With DFT (PBEsol), we obtain for Al2Ru (P-3m1) a volume of 14.7 Å³ per atom.